First-principles data

rev-vdW-DF2 gives a neutral Te vacancy defect (VTe) (next to 3 Sc) in Sc2Ge2Te5 (P-3m1) (36-atom host supercell, chemical potentials taken from the elemental phases) a formation energy of 3.39 eV.
LDA predicts that Cl substituting for S (site 1 of 2) in FePS3 (C2/m) (16.7% Cl) (remark: doubtful: the moment doesn't fit the electron count, so bands are partly filled on this k-mesh) has a total spin magnetic moment of the cell of 6.803 μ_B and a maximum local spin moment of 2.800 μ_B.
EAM (force field) predicts that W2TaMo (Ama2) has a polycrystalline transverse sound velocity of 2.783 km/s and a Debye temperature (elastic) of 362.2 K.
PBEsol predicts that sodium trisulfide (Cmc21) (remark: doubtful) has an effective mass of electrons of 0.52 m₀.
r²SCAN gives zinc-blende tin carbide a calculated energy band gap of 0.97 eV.
SevenNet-0 (machine-learned potential) gives ZrSiC2 (R3m) (remark: doubtful: the cell is unstable against strain in DFT) a K0 of 175 GPa.
r²SCAN predicts that Sc3AlN4(100) (I4/mmm) (6.6 Å slab) (remark: doubtful: it includes the strain energy of another functional's geometry) has a surface energy of 1.23 J/m2.
In the lab, ZrN (Fm-3m) shows a work function of 3.9 eV. PBE gives the (10-10) surface of ZrN (P63/mmc) (8.2 Å film) an electron work function of 3.36 eV.
PBE gives B2 AuZn (Pm-3m) a density of states within about 0.4 eV of the Fermi energy of 0.249 states/eV per atom.
PBEsol gives In2MnFeO6 (P-6m2) (remark: not the ground state) a density of states within about 0.4 eV of the Fermi energy of 0.186 states/eV per atom, a near-EF spin polarization of -11.90 % and a maximum local spin moment of 3.658 μ_B.
PBEsol gives a neutral H interstitial (H_i) in AuCrS2 (R-3m) (calculated in a cell of 32 atoms) (remark: doubtful) a total spin magnetic moment of the cell of 0.004 μ_B and a maximum local spin moment of 2.536 μ_B.
PBEsol predicts that Fe2Co2PtNi(010) (Amm2) (5.5 Å slab) has a density of states within about 0.2 eV of the Fermi energy of 1.159 states/eV per atom, a near-EF spin polarization of -65.50 % and a maximum local spin moment of 2.977 μ_B.
rev-vdW-DF2 predicts that a free-standing 2D crystal of orthorhombic germanium monosulfide (Pnma) (2-layer) has a harmonic average of the effective mass of holes over crystal directions of 1.381 m₀.
When InTe (I4/mcm) is measured, the formation enthalpy is -17.2 kcal/mol (298 K). r2SCAN+rVV10 predicts that indium monotelluride (P63/mmc) (remark: doubtful: it includes the strain energy of another functional's geometry) has an E_form of -0.43 eV/atom.
PBEsol gives Bi substituting for Se (next to 6 Ge) in a sheet of ScGe2SbSe5 (20% Bi) (remark: doubtful) an electron work function of 4.82 eV.
MACE-MPA-0 (machine-learned potential) gives PdNb2S6 (C2/m) (remark: doubtful: it includes the strain energy of another functional's geometry) an E_form of -0.78 eV/atom.
PBEsol gives a neutral Zn vacancy defect (VZn) (site 2 of 5) in Zn5S2Te3 (Cm) (calculated in a cell of 30 atoms) an average nearest-neighbor outward relaxation at the defect site of -0.263 angstrom and a displacement d_max of the most displaced host atom of 0.270 angstrom.
PBEsol gives Y2Sc2InGaN6 (C2) a harmonic average of the effective mass of holes over crystal directions of 0.984 m₀ and a ΔH_mix relative to YScInN3 (Imm2) and YScGaN3 (Imm2) of 2.596 meV/atom.
HSE06 predicts that KLaTe2 (R-3m) has a calculated largest Eg near the Fermi energy of 2.500 eV and a calculated occupied-unoccupied gap of 2.500 eV.
MACE-MPA-0 (machine-learned potential) predicts that a neutral Ti vacancy defect (VTi) (site 2 of 3) in Ti3TaAl8 (Imm2) (24-atom host supercell, chemical potentials taken from the elemental phases) has a formation energy of 2.13 eV.
PBEsol predicts that Pt2Mo-type VNi2(100) (Immm) (6.2 Å slab) has a surface energy of 2.96 J/m2.
PBE+D3(BJ) predicts that a free-standing 2D crystal of 6H-lead(II) iodide (3-layer) has an electron affinity χ of 3.83 eV.
PBE gives BaSrO2 (P4/mmm) an average volume per atom of 19.9 Å³/atom.
PET-OMat-S+D3(BJ) (machine-learned potential) predicts that SrAlInS4 (Ama2) has a G_VRH of 22.91 GPa, an aggregate Young's modulus Y (VRH) of 57.32 GPa, an ω_max(Γ) of the simulation cell of 463.3 1/cm, a ΔH_mix relative to SrIn2S4 (Cccm) and SrAl2S4 (Cccm) of 6.766 meV/atom, a Poisson's ratio (Voigt–Reuss–Hill average) of 0.251 and a longitudinal sound velocity vl (polycrystalline) of 4.421 km/s.
PBEsol predicts that Ru at the Mo position (RuMo) (6-fold site) in HfMoCN (P3) (1 out of 9) has a substitution energy of 1.95 eV.
PBEsol gives a (110)-oriented slab of ruthenium aluminide (thickness ≈ 12 Å) a density of states within about 0.2 eV of the Fermi energy of 0.885 states/eV per atom.
PBE gives HfTiN2(001) (Pmmn) (12.5 Å slab) a mean nearest-neighbour (NN) spacing of 2.144 angstrom, a distance between the top and bottom atomic planes of the slab of 10.65 angstrom and a shortest interatomic distance of 2.068 angstrom.
PBE gives a neutral Ga antisite on the P site (GaP) (site 3 of 4) in Ga3Al2P4As (Cm) (30-atom host supercell, chemical potentials taken from the elemental phases) (remark: doubtful: it includes the strain energy of another functional's geometry) a formation energy of 3.57 eV.
PBEsol gives Ba2ZrTiO6 (Fm-3m) a crystallographic density Dx of 6.261 g/cm3, a mean nearest-neighbour (NN) spacing of 2.170 angstrom, a lattice parameter a of 8.147 angstrom, a mean interatomic distance between titanium and its 6 nearest neighbouring atoms of 1.977 angstrom and a mean interatomic distance between zirconium and its 6 nearest neighbouring atoms of 2.096 angstrom.
LDA predicts that magnesium metagermanate(001) (C2/m) (11.8 Å slab) has an electron affinity χ of 4.92 eV.
PBE gives the (111) surface of vacancy-ordered double perovskite Rb2TeCl6 (Fm-3m) (6.1 Å film) a mean nearest-neighbour (NN) spacing of 2.763 angstrom, a distance between the top and bottom atomic planes of the slab of 2.938 angstrom and a shortest interatomic distance of 2.566 angstrom.
PBEsol gives the (100) surface of GaNbO4 (I-4m2) (3.8 Å film) a calculated energy band gap of 3.93 eV.